crystal & space group & system & method & remark & result \\
\hline
Cu2Sc2O5 & Pna21 & (201) surface & r²SCAN+U & may be polar & surface formation energy 1.36 J/m^2 \\
NaBi$_{3}$O$_{3}$SICl & Pmma, #51 & - & r²SCAN+rVV10 & - & average volume per atom 21.6 Å3/atom \\
TiVGa$_{6}$ & P4/mmm, #123 & (113) surface plane & r²SCAN+rVV10 & - & workfunction 4.29 eV \\
MgGe$_{3}$Se$_{6}$ & R3, #146 & - & DD-r²SCANH with spin-orbit coupling & - & theoretical E$_{gap}$ 0.71 eV \\
TaAsO5 & C2 & neutral O vacancy, O-rich & DFT (r2SCAN) & - & formation enthalpy 2.11 eV \\
orthorhombic perovskite lanthanum chromite & - & - & DFT (r2SCAN) & - & shear modulus 98 GPa; Young's modulus E 250 GPa \\
Fe$_{7}$Au$_{2}$Al & Pmma, #51 & (001) surface plane, slab: large & DFT (r2SCAN) & - & E$_{ads}$(F) from r2SCAN 0.55 eV \\
LaOs4B4 & P42/n & (130) surface & DFT (r2SCAN) & - & workfunction 4.61 eV \\